DFT results

orthorhombic Cr1 N2 Ti3 (space group #74) / SevenNet-l3i5 (machine-learned potential) / enthalpy of formation: -1.10 eV per atom